transition-state theory on r²SCAN+rVV10 gives the reaction H2Se(g) → SeH* + H* (dissociative adsorption) at the two atoms of one dimer (bare As and bare As) on clean GaAs(001)-c(4×4)β (the dimer is the middle one of its block, 1.28 nm² cell) (remark: this method missed its lab check on barriers) a log rate (base 10, s⁻¹ per free site) with the gas at 1 Torr as the initial state, at 400 °C of -3.8, a log rate (base 10, s⁻¹ per free site) with the gas at 1 Torr as the initial state, at 550 °C of -2.5, a log rate (base 10, s⁻¹ per free site) with the gas at 1 Torr as the initial state, at 700 °C of -1.7 and a log10 of the surface reaction rate constant in s⁻¹, starting from the adsorbed state, at 400 °C of 4.0.
transition-state theory on HSE06-D3(BJ)//r²SCAN+rVV10 predicts that the reaction H(g) + SiH2Cl* → SiH2* + HCl(g) (abstraction by a radical) at a surface Si atom on otherwise H-covered 3C-SiC(001)-2×1 (a neighbouring Si bears H, 1.52 nm² cell) (remark: r2SCAN+rVV10 missed its lab check on barriers) has a log rate (base 10, s⁻¹ per free site) with the gas at 1 Torr as the initial state, at 1100 °C of 3.9, a log rate (base 10, s⁻¹ per free site) with the gas at 1 Torr as the initial state, at 1350 °C of 4.2 and a log rate (base 10, s⁻¹ per free site) with the gas at 1 Torr as the initial state, at 1600 °C of 4.4.
transition-state theory on rev-vdW-DF2//r²SCAN+rVV10 gives the reaction Si-H* + SbCl3 → Si-SbCl2* + HCl (ligand exchange on a hydrogen-ended surface) on Si(100)-(2×1), with one H on each dimer atom (1.18 nm² cell) (remark: not checked against measurements; a lower path may exist) a log rate (base 10, s⁻¹ per free site) with the gas at 1 Torr as the initial state, at 100 °C of -15.9, a log rate (base 10, s⁻¹ per free site) with the gas at 1 Torr as the initial state, at 200 °C of -12.2, a log rate (base 10, s⁻¹ per free site) with the gas at 1 Torr as the initial state, at 300 °C of -9.7, a log rate (base 10, s⁻¹ per free site) with the gas at 1 Torr as the initial state, at 400 °C of -8.0, a log10 of the surface reaction rate constant in s⁻¹, starting from the adsorbed state, at 100 °C of -8.8 and a log10 of the surface reaction rate constant in s⁻¹, starting from the adsorbed state, at 200 °C of -4.2.
transition-state theory on ωB97M-V//r²SCAN+rVV10 gives the reaction O-H* + ZnEt2 → O-ZnEt* + C2H6 (first ligand exchange) on Si0.5Ge0.5(100):OH,H with OH bonded to each dimer Si and H to each dimer Ge, on alternate sides of the row (1.22 nm² cell) (remark: r2SCAN+rVV10 missed its lab check on barriers; one random arrangement of the alloy) a log rate (base 10, s⁻¹ per free site) with the gas at 1 Torr as the initial state, at 100 °C of -2.0, a log rate (base 10, s⁻¹ per free site) with the gas at 1 Torr as the initial state, at 200 °C of -1.7, a log rate (base 10, s⁻¹ per free site) with the gas at 1 Torr as the initial state, at 300 °C of -1.4, a log rate (base 10, s⁻¹ per free site) with the gas at 1 Torr as the initial state, at 400 °C of -1.2, a log10 of the surface reaction rate constant in s⁻¹, starting from the adsorbed state, at 100 °C of 0.6 and a log10 of the surface reaction rate constant in s⁻¹, starting from the adsorbed state, at 200 °C of 3.2.